Within CCSD(T) with measured sublimation enthalpies, the reaction Rh(CH2CHCH2)(CO)2(g) → Rh(s) + 3/2 C2H2(g) + 2 CO(g) + H2(g) is found to have a reaction enthalpy at 298 K of 3.33 eV. the reaction AlH2(Cp)* → AlH(Cp)* + H* on Al-terminated θ-CuAl2(001) was studied in harmonic transition-state theory on rev-vdW-DF2 (remark: this method missed its lab check on barriers; the saddle is mainly another motion than the bond's breaking), where its log10 of the forward rate constant in s⁻¹ (200 °C) equals 7.5, its log10 of the forward rate constant in s⁻¹ (300 °C) equals 8.5, its log10 of the forward rate constant in s⁻¹ (400 °C) equals 9.3, its log10 of the backward rate constant in s⁻¹ (300 °C, per site at unit coverages) equals 9.5 and its log10 of the reaction probability per collision from the gas (300 °C) equals 0.0. the Σ17 (334)[1-10] symmetric tilt grain boundary in bcc Mo was studied in r2SCAN meta-GGA, where its shortest Mo-Mo distance equals 2.43 Å. Within DFT (PBEsol), polar o-ZrO$_2$ with 6.25% of the cations replaced by La and 1.56% of the O sites left vacant as compensation (biaxially strained (-1%) (001) film, one Zr$_{30}$La$_2$O$_{63}$ special quasi-random supercell, monodomain state, direction 1 the long axis and direction 3 the polar axis, with P measured from fluorite) (remark: not checked against measurements) is found to have an elastic constant C44 of 78 GPa, an elastic constant C55 of 77 GPa and an elastic constant C66 of 110 GPa. The reaction [C2H3O2]* + Mo(cht)(CO)3 → [C2H3O2]Mo(cht)(CO)2* + CO (Mo(cht)(CO)3 = tricarbonyl(cycloheptatriene)molybdenum) at a full inhibitor layer of acetic acid (bound by AcOH + OH* → C2H3O2* + H2O; 3.4 per nm²), less one molecule per cell, on amorphous SiO$_2$ surface with an OH density of 4.1 nm⁻² (lateral cell area 1.45 nm², under 10 Pa of gas) was studied in transition-state theory on r²SCAN+rVV10 (remark: not checked against measurements; an unconfirmed saddle; one patch of a glass that a learned potential made; the slab has a lower form; with estimated vibrations), where its log10 of the net rate per site in s⁻¹, ignoring competing reactions (150 °C) equals -11.8, its log10 of the net rate per site in s⁻¹, ignoring competing reactions (250 °C) equals -9.8 and its log10 of the net rate per site in s⁻¹, ignoring competing reactions (350 °C) equals -8.3. the gas-phase reaction e + AsI → I⁺ + As + 2e was studied in ωB97M-V//ωB97X-D3(BJ) (remark: not checked against measurements), where its thermochemical threshold energy at 0 K equals 12.32 eV. Within r2SCAN meta-GGA, the O vacancy in TiN(001)/a-Ta$_2$O$_5$/TiN(001) (interface 1, a-Ta$_2$O$_5$ side, 3.9 Å from the electrode's surface plane, site bonded to 2 Ta, 8.6×10¹³ /cm²) (remark: one site in one model; the oxide holds a little charge at the Fermi level; only its sign was checked against measurements) is found to have a shift of the electron barrier (positive if the effective work function rises) of 0.00 eV. The etch step (*Ge)3GeBr + HBr(g) → (*Ge)2GeBr2 + *GeH (HBr breaking the Ge-Ge back bond) on bromine-terminated germanium (111) with one Ge-Br bond per top-layer atom (in-plane cell area of 1.25 nm²) was studied in RPBE//r²SCAN+rVV10 (remark: not checked against measurements), where its adsorption energy before reaction (negative if bound) equals 0.05 eV and its reaction energy (from the separated reactants to the product) equals 2.90 eV. Within binary-encounter-Bethe (BEB) theory on Hartree-Fock orbitals with an ωB97M-V threshold, gaseous SiH(SH) (name: hydrido(sulfanyl)silicon) (remark: not checked against measurements) is found to have a total electron-impact ionization cross section at 70 eV of 8.04 Å², a total electron-impact ionization cross section at 100 eV of 7.38 Å², a total electron-impact ionization cross section at 200 eV of 5.37 Å², a total electron-impact ionization cross section at 500 eV of 2.95 Å² and a total electron-impact ionization cross section at 1000 eV of 1.74 Å². Within r²SCAN+rVV10, bare m-ZrO$_2$($\bar{1}$11) with adsorbed Si$_2$H$_6$ (intact molecule, surface coverage 0.75 nm^-2) (remark: at best metastable, as a reacted form is lower in r2SCAN+rVV10; some Bader basins are ill defined) is found to have a net Bader charge on the adsorbate of 0.18 e. Within optB88-vdW//rev-vdW-DF2, the bond scission of adsorbed SiH$_2$N(CH$_3$)$_2$ that gives N(CH$_3$)$_2$* and SiH$_2$* on Si-terminated MoSi$_2$(112) with the tetragonal crystal structure (remark: the same calculation in rev-vdW-DF2 missed its lab check) is found to have an activation barrier from the adsorbed reactant of 0.40 eV. Within r²SCAN ΔSCF on r²SCAN+rVV10 geometries, an S atom (bonded to H and C, and to Si of the surface) of intact adsorbed BuSH on bare Si(100), with buckled dimers (p(2×2)) (coverage 0.85 per nm²) (remark: its lab check passed, but had no case like this) is found to have a core-level S 2p3/2 binding energy (from the vacuum level of the adsorbate-free surface, calibrated to one measured line) of 169.39 eV. Within DFT (PBEsol), chlorine substituted for silicon at the Σ11 (113)[1$\bar{1}$0] symmetrical tilt grain boundary in fluorite-structured CoSi$_2$ (area per solute atom of 0.94 nm²) (remark: not checked against measurements; the fracture surfaces are metastable) is found to have a Rice-Wang change in the work of separation per solute atom (negative if embrittling) (solute at its most stable site on either fracture surface) of -3.42 eV. Within PBE0-D3(BJ)//ωB97X-D3(BJ), the splitting of a free SeBr$_2$ molecule into neutral SeBr and Br fragments (remark: not checked against measurements) is found to have a bond dissociation energy at 0 K of 2.05 eV. Within scalar-relativistic r²SCAN, an isolated system of one neutral sulfur atom and one neutral nickel atom (positive sign corresponds to δ+ on Ni, lowest electronic state obtained) is found to have a dipole moment (0.5 Å apart) of 0.27 D, a dipole moment (0.6 Å apart) of 3.55 D, a dipole moment (0.7 Å apart) of 4.92 D, a dipole moment (0.8 Å apart) of 3.81 D, a dipole moment (0.9 Å apart) of 3.12 D and a dipole moment (1 Å apart) of 0.98 D. Within HSE06 (partly with r²SCAN force constants) + T-matrix and Boltzmann transport, a Fe substitutional on Ga in IGZO (ZnInGaO$_4$) [#160] (ordered structure, neutral defect, 5 unpaired electrons, defect concentration 1 × 10²⁰ cm⁻³, directionally averaged) (remark: the same calculation in r2SCAN missed its lab check; leaves out scattering by the defect's spin or reorientation; the real, disordered material conducts heat much less well) is found to have a lattice thermal conductivity at 300 K (with only the defect's mass change) of 25.3 W/(m K) and a lattice thermal conductivity at 300 K (with only the defect's force-constant change) of 25.2 W/(m K). Interstitial Ir in beta-Si3N4 [P63/m] (in its lowest form at each charge) was studied in DD-r²SCAN (remark: not checked against measurements), where its transition level above valence band (+1/0) equals 3.85 eV, its pressure coefficient of the transition level's height above the valence band (+1/0) equals 7 meV/GPa and its pressure coefficient of the transition level's depth below the conduction band (+1/0) equals 7 meV/GPa. Within LC-ωPBE, a Ge dangling bond (backed by three Ge) near the interface of nitrided GeO2 on Ge(001) (0.9 Å into the Ge from interface 1, total charge 0, reaction: Ge• + H2 → Ge-H + H) (remark: one path at one site in one model; the released atom ends up bonded, not free; not checked against measurements) is found to have an energy of the initial state relative to the neutral dangling bond alone and H2 in the gas of 0.27 eV, an energy of the transition state relative to the neutral dangling bond alone and H2 in the gas of 1.64 eV and a reaction energy from separated reactants to separated products of 1.23 eV. Within ωB97X-D3(BJ), gaseous MeSO3H⁺ (doublet, cation of: methanesulfonic acid) is found to have a Hirshfeld spin population on the OH group of 0.02 and a Hirshfeld spin population on each O atom that bears no H of 0.48. Within r2SCAN meta-GGA, Al_Ga with added H near the a-HfO$_2$/a-InGaZnO$_4$ interface (1.0 Å deep in a-InGaZnO$_4$, measured from interface 1) (remark: one site in one model; not checked against measurements) is found to have a passivation reaction energy (negative if exothermic) exchanging atoms with H2 molecules (Fermi level at mid-gap of amorphous InGaZnO4) of -2.27 eV. A surface Hf atom (bonded to 6 O, and to O of the adsorbate; 1.9 Å below the adsorbate-free surface's top heavy atom) beside the adsorbed product of the step O-Hf(C5H5)(NMe2)2* + O3 → O-Hf(C5H5)(NMe2)(NMeCH2-OOOH)* (earlier: HfCp(NMe2)3 binds at O-H and loses NMe2 as HNMe2) on hydroxylated monoclinic HfO$_2$($\bar{1}$11) surface (2.3 terminal OH/nm², 2.3 bridging OH/nm²) (θ = 0.76 nm⁻²) was studied in r²SCAN ΔSCF on r²SCAN+rVV10 geometries (remark: its lab check passed, but had no case like this; the product may have lower forms; less sure for a transition metal in a compound), where its core-level Hf 4f7/2 binding-energy shift (relative to the substrate's own line) equals 0.08 eV, its initial-state part of the Hf 4f7/2 shift (relative to the substrate's own line) equals 0.04 eV and its final-state (screening) part of the Hf 4f7/2 shift (relative to the substrate's own line) equals 0.04 eV. Pd on a lattice site in elemental ruthenium (Ru) [#194] was studied in PBEsol + defect scattering theory, where its residual resistivity in the dilute limit (averaged over directions) equals 2.14 μΩ cm per at.%. Within RPBE//r²SCAN+rVV10, the reaction O(g) → O(surface) on initially bare TiN(100), after adsorbing 8.4 O per nm² (0.71 nm² cell) (remark: not checked against measurements; a rebuilt layer, which a real surface needn't reach; the slab may be too thin) is found to have a mean reaction energy (from zero up to this coverage) of -5.80 eV. Within ωB97M-V//ωB97X-D3(BJ), the gas-phase dissociative ionization e⁻ + IrI(CO)3 → Ir(CO)3 + I⁺ + 2 e⁻ (remark: not checked against measurements; includes a large, rough spin-orbit shift) is found to have a thermochemical threshold energy at 0 K of 13.29 eV.